DFT results

formula; system; functional; remark; equilibrium charge state over the entire bandgap of amorphous InGaZn₄O₇ [e]
oxygen vacancy near the a-HfO₂/a-InGaZn₄O₇ interface; 1.0 Å deep in a-HfO₂, measured from interface 1; r2SCAN meta-GGA; "one site in one model; shallow levels aren't counted; the defect moves or rebonds away from this site; a lower structure may be missing"; 2
H interstitial near the amorphous Al₂O₃/amorphous InGaZn₄O₇ interface; 4.5 Å from interface 1 in a-Al₂O₃, bonded to 1 O for q = +1 and to 2 Al for q = -1; r2SCAN meta-GGA; "one site in one model; shallow levels aren't counted"; 1